Sc3CoIn2 in P4/mmm, #123, -2.4% isotropic strain within the (110) plane by DFT (PBEsol) => degree of spin polarisation around EF -5.16 %, maximum site-projected spin moment 0.825 μ_B, half-trace of the in-plane stress tensor (compression negative) -4.455 GPa